First-principles data

gaseous WCl4(NH2)2
functional: PBE0-D3(BJ)
total dipole moment: 0.00 D
HOMO energy, E_HOMO: -8.36 eV
calculated ΔE_HOMO-LUMO: 4.17 eV
vibrational zero-point energy: 154.8 kJ mol⁻¹
standard molar entropy at 298 K: 423 J/(mol K)
harmonic vibrational frequency of the most intense IR band: 366 cm⁻¹

an isolated pair of neutral Sr and Ta atoms, lowest electronic state found, positive if the Ta end is positive
functional: scalar-relativistic r2SCAN
dipole at 0.8 Å internuclear separation: -1.54 D
dipole at 0.9 Å internuclear separation: -0.66 D
dipole at 1 Å internuclear separation: -0.81 D
dipole at 1.1 Å internuclear separation: -0.55 D
dipole at 1.2 Å internuclear separation: -0.40 D
dipole at 1.3 Å internuclear separation: -0.49 D

gaseous OsO3(OH)Cl
functional: ωB97X-D3(BJ)
permanent dipole moment: 0.68 D

gaseous MoOCl4
functional: PBE0-D3(BJ)
permanent electric dipole moment: 0.14 D
HOMO eigenvalue: -8.86 eV
calculated E_LUMO − E_HOMO: 3.27 eV
E_ZPE: 23.4 kJ mol⁻¹
standard molar entropy at 298 K: 379 J/(mol K)

gaseous Ta((CH3)3CNH)F4
functional: ωB97X-D3(BJ)
permanent dipole moment: 3.71 D

gaseous YCl2(NHMe), name: dichloro(methylamido)yttrium
functional: ωB97M-V without VV10//ωB97X-D3(BJ)
total dipole moment: 2.84 D

gaseous GaMe3(PMe3)
functional: PBE0-D3(BJ)
total dipole moment: 5.08 D
HOMO energy, E_HOMO: -6.62 eV
calculated ΔE_HOMO-LUMO: 6.15 eV
vibrational zero-point energy: 580.1 kJ mol⁻¹
standard molar entropy at 298 K: 522 J/(mol K)
harmonic vibrational frequency of the most intense IR band: 737 cm⁻¹

O–Ag pair (neutral atoms, isolated), for the lowest state found, signed by the polarity of the silver end
functional: scalar-relativistic r2SCAN
dipole at 1.1 Å internuclear separation: -0.96 D
dipole at 1.2 Å internuclear separation: 0.06 D
dipole at 1.3 Å internuclear separation: 1.11 D
dipole at 1.4 Å internuclear separation: 2.04 D
dipole at 1.5 Å internuclear separation: 2.81 D
dipole at 1.6 Å internuclear separation: 3.39 D

gaseous SnMe3Ph, name: trimethyl(phenyl)tin
functional: ωB97M-V without VV10//ωB97X-D3(BJ)
total dipole moment: 0.23 D

gaseous W(N(CH3)2)Cl5
functional: ωB97X-D3(BJ)
permanent dipole moment: 5.83 D

Sc–Ag pair (neutral atoms, isolated), for the lowest state found, signed by the polarity of the silver end
functional: scalar-relativistic r2SCAN
dipole at 2 Å internuclear separation: -1.44 D
dipole at 2.2 Å internuclear separation: -1.71 D
dipole at 2.4 Å internuclear separation: -2.02 D

gaseous Zn(CF3)Cl
functional: PBE0-D3(BJ)
total dipole moment: 0.34 D
HOMO energy, E_HOMO: -9.30 eV
calculated ΔE_HOMO-LUMO: 8.02 eV
vibrational zero-point energy: 38.7 kJ mol⁻¹
standard molar entropy at 298 K: 344 J/(mol K)
harmonic vibrational frequency of the most intense IR band: 1104 cm⁻¹

gaseous [Sr(NEtMe)2]2
functional: PBE0-D3(BJ)
total dipole moment: 9.09 D
HOMO energy, E_HOMO: -4.05 eV
calculated ΔE_HOMO-LUMO: 2.76 eV
vibrational zero-point energy: 1137.7 kJ mol⁻¹
standard molar entropy at 298 K: 773 J/(mol K)
harmonic vibrational frequency of the most intense IR band: 2858 cm⁻¹

gaseous Zn(SiH3)(CH3)
functional: ωB97X-D3(BJ)
permanent dipole moment: 0.99 D

Ne–Re pair (neutral atoms, isolated), for the lowest state found, signed by the polarity of the rhenium end
functional: scalar-relativistic r2SCAN
dipole at 2 Å internuclear separation: -2.37 D
dipole at 2.2 Å internuclear separation: -1.78 D
dipole at 2.4 Å internuclear separation: -1.34 D
dipole at 2.6 Å internuclear separation: -0.99 D
dipole at 2.8 Å internuclear separation: -0.72 D
dipole at 3 Å internuclear separation: -0.51 D

He–Pb pair (neutral atoms, isolated), for the lowest state found, signed by the polarity of the lead end
functional: scalar-relativistic r2SCAN
dipole at 0.1 Å internuclear separation: -0.21 D
dipole at 0.125 Å internuclear separation: -0.20 D
dipole at 0.15 Å internuclear separation: -0.21 D
dipole at 0.2 Å internuclear separation: -0.29 D
dipole at 0.25 Å internuclear separation: -0.43 D
dipole at 0.3 Å internuclear separation: -0.56 D